{"compound": "hexagonal germania", "system": "Sb-on-Ge substitution (Sb_Ge)", "method": "r²SCAN with HSE06 band edges", "remark": "this method missed its lab check on levels", "no-phonon line energy for hole trapping by the defect in charge state -1 [eV]": 3.82, "dFC (hole capture, initial charge state -1) [eV]": 2.09, "mean phonon energy ħω for hole capture at q = -1 [meV]": 30, "lower-bound estimate of the Huang–Rhys parameter S for hole trapping in charge state -1": 69.5, "classical barrier for nonradiative hole capture in charge state -1 [eV]": 0.36, "emission FWHM at 300 K for hole capture in charge state -1 [eV]": 0.82}